Calculated properties

With r2SCAN+rVV10, we obtain for In4ZnLi2Se4S2 in P-3m1, trigonal a density of 4.75 g/cm³, an energy above competing phases of 32 meV/atom and a cohesive energy of 3.36 eV/atom.
Calculations on SnAu3 in Pmmn, orthorhombic with r2SCAN+rVV10 yield a spin polarisation of the current, negative for the minority spin of 0.00 %, a root-mean-square Fermi velocity of 10.67 10⁵ m/s, a lowest plasma frequency of any direction of 5.98 eV, a resistivity times mean free path of 13.6 10⁻¹⁶ Ω m², a resistivity times mean free path, along the best axis of 12.1 10⁻¹⁶ Ω m² and a resistivity times mean free path, along the worst axis of 15.9 10⁻¹⁶ Ω m².